O-vacancy defect near the interface of an amorphous Al2O3 film on amorphous SiO2, layer: amorphous Al2O3, distance from interface 2: 2.1 Å, bonded atoms: 3 Al / r2SCAN (remark: one site in one model; shallow levels aren't counted; includes a wider rearrangement of the stack; a lower structure may be missing) / stable charge state at the a-Al2O3 VBM: 2 e / stable charge state at the CBM of amorphous Al2O3: -2 e
zincite (OZn), oxygen monovacancy (V_O), charge +1, spin 1/2, about C3v symmetry, nucleus: Zn with 3 O at 1.92 Å, 3.41 Å from the atom with the most spin / HSE06 (remark: this charge is never the stable one; the isotropic part lacks core polarization) / zinc-67 hyperfine interaction along the principal axis of weakest coupling: 34.5 MHz / zinc-67 hyperfine interaction along the principal axis of intermediate coupling strength: 34.5 MHz / largest-magnitude principal value of the ⁶⁷Zn hyperfine tensor: 48.6 MHz
non-crystalline SiO2 with 4.1 surface OH groups per square nanometer, full inhibitor layer of 1,2,4-triazole (bound by triazole + OH* → C2H2N3* + H2O), in-plane cell area 1.45 nm², areal density of 3.4 molecules/nm² / rev-vdW-DF2//r2SCAN+rVV10 (remark: r2SCAN+rVV10 missed its lab check on layers' densities and losses; one patch of a glass that a learned potential made; the full layer is unfavourable at 200 °C and 100 Pa; the slab has a lower form; this layer may not form) / reaction energy per molecule, averaged over the layer: 0.48 eV / reaction energy for reinstating the most weakly bound molecule in the layer: 0.63 eV
Ni substituting for Ru at the Σ3 (111)[1-10] symmetric tilt grain boundary in CsCl-type RuAl, segregant areal density 1.62 nm^-2 / r2SCAN (remark: not checked against measurements; the solute's site lies off the boundary plane) / minimum E_seg with respect to an equivalent bulk RuAl site (negative if bound): 0.18 eV
bare (001) surface of C54-TiSi2, surface Ti atom (bonded to 8 Si, and to Cl of the adsorbate; 0.1 Å above the adsorbate-free surface's top heavy atom) beside reacted MoO2Cl2 (split into ClMoO2 (on Si and Ti) and Cl (on Ti)), surface coverage 0.64 nm⁻² / PBEsol ΔSCF on r2SCAN+rVV10 geometries (remark: its lab check passed, but had no case like this; the thin slab distorts; the surface is metastable, as it has a lower form; other products may be lower) / binding energy offset of the titanium 2p3/2 photoemission peak from the substrate's own peak: 0.87 eV
amorphous In-Zn-O with In:Zn = 1:1, O atom (bonded to 3 In and 1 Zn at 1.91 to 2.26 Å), pristine structure from quench run 4 / r2SCAN (remark: such values missed their lab check; a learned potential made the glass) / ¹⁷O C_Q: 2.06 MHz / asymmetry parameter η of the electric field gradient tensor: 0.16
gaseous MnO(OH)2, name: dihydroxooxomanganese / r2SCAN-D4//ωB97X-D3(BJ) (remark: not checked against measurements) / IE_v: 9.58 eV / EA_ad: 1.80 eV / vertical detachment energy of the anion: 2.70 eV
anatase TiO2, stress-free, space group I41/amd, the ideal anatase cell's axes a ≤ b / PBEsol (remark: the same calculation in r2SCAN+rVV10 missed its lab check) / frequency of the a-polarised soft phonon: 225 cm⁻¹ / polar soft-mode frequency ω_SM along b: 225 cm⁻¹ / soft-mode frequency (E ∥ c): 326 cm⁻¹ / Δε_soft/ε_ion along a: 0.82 / relative contribution of the soft mode to the lattice dielectric constant along b: 0.82 / fractional soft-mode contribution to ε_ion along c: 1
surface reaction AlH(CH3)_ads → AlH_ads + CH3_ads at the Al-terminated (001) surface of θ-CuAl2 / rev-vdW-DF2 (remark: this method puts whole depositions too far uphill) / ΔE_r (each adsorbed species calculated separately): 0.14 eV
a-InGaZnO (In:Ga:Zn = 4:2:3), O atom (bonded to 1 In, 1 Ga and 2 Zn; 3.29 Å from the defect) at an O vacancy (charge 0; the missing O was bonded to 3 In and 1 Zn; nearest metals Zn at 1.8 Å, In at 2.1 Å, In at 2.6 Å, In at 2.7 Å and Ga at 3.1 Å) / HSE06 on r2SCAN geometries (remark: such values missed their lab check; a learned potential made the glass) / ¹⁷O C_Q: -4.06 MHz
step in which adsorbed CH3 and adsorbed O react to give adsorbed CH2 and adsorbed OH on Ru(10-11) / harmonic transition-state theory on optB88-vdW//rev-vdW-DF2 (remark: the same calculation in rev-vdW-DF2 missed its lab check on barriers) / log10 of the forward rate constant in s⁻¹ at 200 °C, per site at unit coverages: -0.7 / log10 of the forward rate constant in s⁻¹ at 300 °C, per site at unit coverages: 1.7 / log10 of the forward rate constant in s⁻¹ at 400 °C, per site at unit coverages: 3.4 / base-10 logarithm of the per-site reverse rate constant in s⁻¹ at 300 °C and unit coverages: 4.5
ligand substitution reaction [Ga(H2O)6]³⁺ + C2H3N3 → [Ga(C2H3N3)(H2O)5]³⁺ + H2O in water, ligand, in any protonation state: 1,2,4-triazole / r2SCAN-D4/SMD//B3LYP-D4 with 12 explicit outer waters (remark: the same calculation in ωB97M-V/SMD missed its lab check; the method's mean absolute error on like measurements is 1.9 log units) / decadic logarithm of the complexation constant at 25 °C: 3.4
reaction SiCl* → Cl* + Si* on Si-terminated tetragonal MoSi2(112) precovered with 4.8 Si per nm², surface cell area 1.24 nm² / r2SCAN+rVV10//rev-vdW-DF2 (remark: not checked against measurements; an adsorbed state may be short-lived) / ΔE_r (each adsorbed species calculated separately): 0.03 eV
gas-phase protolysis Si(CH3)3(N(CH3)2) + HI → SiI(CH3)3 + HN(CH3)2 / ωB97X-D3(BJ) / ΔS_rxn at 298 K and 1 bar: 14.1 J/(mol K) / zero-point energy correction to the reaction enthalpy: 15.2 kJ/mol
amorphous InGaZnO4 (a-InGaZnO4), Zn atom (neighbours O at 1.90, 1.96, 2.02 and 2.14 Å; nearest metal In at 2.82 Å; 1.96 Å from the defect) at an O vacancy (charge +2; the missing O was bonded to 1 In and 3 Zn; nearest metals Zn at 2.0 Å, In at 2.2 Å, Zn at 2.4 Å, Zn at 2.7 Å and Zn at 3.3 Å) / HSE06 ΔSCF on r2SCAN geometries (remark: not checked against measurements; a learned potential made the glass; includes a lasting rearrangement of the glass; without the cell's charged background, about 0.2 eV higher per unit of positive charge) / E_B(Zn 2p) − ⟨E_B(Zn 2p, defect-free film)⟩: 0.41 eV
gaseous NiO, name: nickel monoxide / B2GP-PLYP-D3(BJ)//ωB97X-D3(BJ) (remark: not checked against measurements; a ground state's spin is unsure) / vertical detachment energy of the anion: 1.38 eV
dissociative electron capture by gaseous FeOCl2 to give FeCl2⁻ and atomic oxygen / PBE0-D3(BJ)//ωB97X-D3(BJ) (remark: not checked against measurements) / thermodynamic threshold energy at 0 K: 0.21 eV
the aqueous cleavage of the Si-O bond of Si-OH at a corner of the cage Si4O6, whose other corners bear H (a cluster model of SiO2) by HF, 3 further explicit waters, etchant at 1 mol/L, associative path / LC-ωPBE-D3(BJ)/SMD//B3LYP-D4 (remark: this method missed its lab check) / Gibbs free energy of the reactant complex relative to the separated reactants at 25 °C: 24.7 kJ/mol / activation free energy from the separated reactants to the first transition state (Si–F bond formation) at 25 °C: 44.5 kJ/mol / Gibbs free energy at 25 °C of adduct intermediate Int1 referenced to the infinitely separated reactants: 28.2 kJ/mol / ΔG of TS2 vs. separated reactants (H transfer, 25 °C): 27.6 kJ/mol / G_rel of intermediate 2 (adduct, 25 °C, reference: reactants at infinite separation): 18.4 kJ/mol / ΔG(TS3, Si–O formation) vs. separated reactants at 25 °C: 35.6 kJ/mol
amorphous In-Zn-O with In:Zn = 1:2, O atom (bonded to 1 In and 3 Zn; 3.74 Å from the defect) at an O vacancy holding one H (charge +1; as H on metal; the missing O was bonded to 1 In and 2 Zn; nearest metals Zn at 1.9 Å, In at 2.0 Å, Zn at 2.0 Å, In at 3.2 Å and Zn at 3.3 Å) / HSE06 on r2SCAN geometries (remark: such values missed their lab check; a learned potential made the glass) / ¹⁷O C_Q: -1.60 MHz
Ti(CH3)Cl3* + AlCl3* -> Ti(CH3)Cl2* + AlCl4* on γ-TiAl(110) with Al termination / r2SCAN+rVV10//rev-vdW-DF2 (remark: this method puts whole depositions too far uphill; the energy of spin polarization is rev-vdW-DF2's; the slab's lower magnetic state isn't used) / ΔE_r (each adsorbed species calculated separately): 0.82 eV
reaction Al(CH3CH(CH2)CH3)2(N(CH3)2)* → Al(CH3CH(CH2)CH3)2* + N(CH3)2* on Al/Sc-terminated Al3Sc(111) / rev-vdW-DF2 / breaking Al-N bond distance at the TS: 2.90 Å / abs(ν_imag) at the TS, rigid slab: 102 cm⁻¹ / E_ZPE(TS) − E_ZPE(IS): -0.04 eV
gaseous BCl(OH)⁺, singlet, cation of: chloro(hydroxo)boron / ωB97X-D3(BJ) / Hirshfeld partial charge on boron: 0.55 e / Hirshfeld partial charge on chlorine: 0.26 e / Hirshfeld charge on the OH ligand: 0.19 e
non-crystalline HfO2 with 6.7 surface OH groups per square nanometer, reaction O-H* + HfCp(NMe2)3 → O-Hf(C5H5)(NMe2)2* + HNMe2 (HfCp(NMe2)3 = (cyclopentadienyl)tris(dimethylamido)hafnium) at a full inhibitor layer of hexafluoroacetylacetone (enol) (bound by Hhfac + OH* → C5HO2F6* + H2O; 2.5 per nm²), less one molecule per cell,, in-plane cell area 1.19 nm², pressure of the gas 10 Pa / transition-state theory on rev-vdW-DF2//r2SCAN+rVV10 (remark: not checked against measurements; from a constrained structure, not a true saddle; one patch of a glass that a learned potential made; the reference layer relaxed to a lower form; with estimated vibrations) / E_a(from adsorbed state, 250 °C) in the Arrhenius rate law: 1.09 eV / log k (base 10, k in s⁻¹) for the surface reaction from the adsorbed state at 250 °C: -2.4 / base-10 logarithm of the reverse rate coefficient in s⁻¹ at 250 °C: 5.0 / log10 of the reactive sticking coefficient at 250 °C: -14.8
gaseous CoCl2(OH2)⁺, quintet, cation of: aquadichlorocobalt / r2SCAN-D4//ωB97X-D3(BJ) (remark: the triplet is spin-contaminated, so the true gap may differ much) / ΔE_elec(triplet − quintet): 1.03 eV
RhSi (space group P213), Rh vacancy / r2SCAN (remark: this method missed its lab check on diffusion in compounds) / activation barrier for hopping: 2.81 eV / E_a of diffusion including the defect formation energy, stoichiometric compound at 300 °C: 3.95 eV
a shorted capacitor of polar (Pca21) HfO2 (111) between V-ended VN(111) electrodes, 6 cation planes thick, rock-salt VN strained to fit the film, abrupt single-domain model, polarization counted from cubic fluorite / RPBE on r2SCAN+rVV10 geometries (remark: the same calculation in HSE06 missed its lab check; the electrode is strained by up to 7.3%; an electrode reconstructed) / E_C − E_F at the interface that the polarisation points away from: 1.27 eV / conduction-band offset from the electrode Fermi level (P toward the interface): 1.43 eV / p-type Schottky barrier with polarisation pointing away from the interface: 3.28 eV / E_F − E_V at the interface that the polarisation points towards: 3.13 eV
the aqueous conversion of [Ga(NH3)2(OH)(H2O)3]²⁺ (octahedral, singlet) to [Ga(NH3)2(OH)(H2O)2]²⁺ (trigonal bipyramidal, singlet), balanced by liquid water / ωB97M-V/SMD//B3LYP-D4 with 12 explicit outer waters and a learned potential's vibrations (remark: not checked against measurements; unsure by about 10 kJ/mol) / standard ΔG at 25 °C: 13.0 kJ/mol
wurtzite GaN, substitutional barium on the gallium site (Ba_Ga), defects of charge -1, no scattering by free electrons or holes, mean over crystal directions / HSE06 (partly with r2SCAN force constants) + T-matrix and Boltzmann transport (remark: the same calculation in r2SCAN missed its lab check on dopants that give free carriers; the defect's scattering is probably a little low; from a small supercell, whose images affect the defect strongly) / critical defect concentration for a 10% drop in κ_L at 300 K: 2e+18 cm⁻³ / critical defect concentration for a 50% drop in κ_L at 300 K: 4.1e+19 cm⁻³
gas-phase dissociative ionization e⁻ + AlBr3(OMe2) → AlBr3 + Me2O⁺ + 2 e⁻ / CCSD(T)//ωB97X-D3(BJ) (remark: not checked against measurements) / thermodynamic threshold energy at 0 K: 11.30 eV
stepped 4H-SiC(000-1) surface with bilayer steps, H-terminated except at the reaction site, reaction SiH2(g) → SiH2* (addition to dangling bonds; the Si atom bridges the two sites) at two neighbouring atoms of a step's edge (bare Si and bare Si), 2.62 nm² surface cell / r2SCAN+rVV10 (remark: not checked against measurements; a structure isn't fully relaxed; its electronic state is in doubt) / product energy referenced to the separated reactants: -4.25 eV
O-vacancy defect near the interface of an amorphous HfO2 film on amorphous InGa3Zn2O8, 6.3 Å into the amorphous InGa3Zn2O8 from interface 1, total charge +2, reaction: H in the O vacancy + H on a nearby anion → the vacancy + H2 / r2SCAN + harmonic transition-state theory (remark: one path at one site in one model; the H2 is bound to the site; a doubtful saddle; no saddle lies above both ends; only H's modes are counted; no tunnelling; not checked against measurements) / forward kinetic isotope effect, k_H/k_D, at 125 °C: 1.9 / forward kinetic isotope effect, k_H/k_D, at 400 °C: 1.3
a-InGaZnO (In:Ga:Zn = 1:2:1), O atom (bonded to 3 Ga; 3.78 Å from the defect) at an O vacancy holding one H (charge -1; as H on metal; the missing O was bonded to 2 In and 1 Ga; nearest metals Ga at 1.6 Å, In at 1.9 Å, In at 2.3 Å, In at 3.2 Å and Zn at 3.3 Å) / r2SCAN (remark: not checked against measurements; a learned potential made the glass; metals trap two of the electrons, and in HSE06 such forms are almost never as stable as charge +1; without the cell's charged background, about 0.2 eV higher per unit of positive charge; with the core hole its sign may differ) / initial-state O 1s core-level binding energy shift relative to the O average in the defect-free film: 0.79 eV / O 1s binding energy shift in the initial-state approximation, relative to the same atom without the defect: -0.04 eV